Simulation summary

BeCd₃Mg₂Te₆ [P3m1], neutral antisite tellurium on the beryllium sublattice (Te(Be)), 48-atom cell, from the pure elements by SCAN (remark: doubtful: it includes the strain energy of another functional's geometry) => defect formation enthalpy ΔH_f 1.34 eV
CaGa₂Ni₂, (100)-cut slab, about 8 Å thick, with Eu for the outermost Ca by DFT (PBEsol) => DOS within ~0.2 eV of E_F 0.845 states/eV per atom, electron spin polarization in an energy window around E_F 32.46 %, largest local spin magnetic moment μ_spin 6.762 Bohr magnetons
MoPd₅ [P6̄2m], (101̄0)-oriented surface, 4.1 Å film by r2SCAN meta-GGA => average nearest-neighbor distance 2.726 Å, height difference between the highest and lowest nuclei in the film 2.743 Å, shortest interatomic distance d_min 2.718 Å
KRhTe₂ [R3m], manganese incorporated on the rhodium sublattice (Mn(Rh)), 1 in 7 by r2SCAN+rVV10 => substitutional energy 0.08 eV